First-principles data

Task: estimate the DD-PBE0 on HSE06 geometries result for interstitial H paired with a N-on-B antisite defect in hexagonal boron nitride (at the measured lattice, charge -2, spin 1/2, about C1 symmetry, nucleus: B with 3 N at 1.43 to 1.44 Å, 2.39 Å from the atom with the most spin).
Answer: isotropic ¹¹B hyperfine coupling a 29.5 MHz, axial ¹¹B hyperfine coupling b (A∥ = a + 2b) 5.60 MHz, quadrupole coupling eQVzz/h of ¹¹B 4.11 MHz and net spin on the atom (in its Voronoi cell) 0.023 electrons